First-principles data

MoW2O9 (P-3m1) by r²SCAN → formation energy -2.15 eV/atom
WMo3Te8 (Pm) by rev-vdW-DF2 → formation energy -0.17 eV/atom